Calculated properties

CNbSiW (R3m); DFT-PBEsol; mean atomic volume: 13.4 Å^3/atom